Simulation summary

| Crystal | System | Theory | Remark | Average distance from Cd to its nearest neighbors [Å] | d_min(Cd–NN) [Å] | Length of the longest bond between cadmium and its nearest neighbours [Å] | Displacement of the Cd atom from its ideal lattice site [Å] | Average bond length of the replaced host atom before doping [Å] | Direction-averaged linear strain of the lattice at zero stress [%] |
|---|---|---|---|---|---|---|---|---|---|
| Cd-substituted 4H-SiC (P63mc, 2.78% of C atoms replaced, dopant density 1.3×10²¹ cm⁻³) | periodic array of neutral dopants, site beside 4 Si (hexagonal), at the undoped r2SCAN lattice, site symmetry 3m | DFT-r2SCAN | not checked against measurements; another form is close in energy, and other methods may prefer it | 2.269 | 2.244 | 2.277 | 0.09 | 1.886 | 0.906 |